First-principles data

r²SCAN predicts that Hf6C5 (space group C2/m) has a formation energy of -1.05 eV/atom. r²SCAN gives monoclinic Zn$_{2}$Si$_{2}$SbP$_{3}$ (space group C2) a formation energy of -0.26 eV/atom. r²SCAN gives AgVS2 (space group P63/mmc) a formation energy of -0.82 eV/atom. r²SCAN+rVV10 gives orthorhombic CaB$_{2}$O$_{4}$ (space group Pbcn) a formation energy of -2.95 eV/atom. In experiments on it, the formation enthalpy is -2031 kJ/mol (orthorhombic). r²SCAN+D3 gives trigonal ZrVCl$_{6}$ (space group P$\bar{3}$1c) a formation energy of -2.01 eV/atom. r²SCAN predicts that cubic CaO (space group Pm$\bar{3}$m) has a formation energy of -2.74 eV/atom. Measurements on CaO (lime, Fm-3m) find a formation enthalpy of -634.92 kJ/mol (298.15 K). r²SCAN gives trigonal LiPdBi$_{2}$ (space group P$\bar{3}$m1) a formation energy of -0.36 eV/atom. r²SCAN predicts that V3Co20B6 (space group Fm-3m) has a formation energy of -0.19 eV/atom.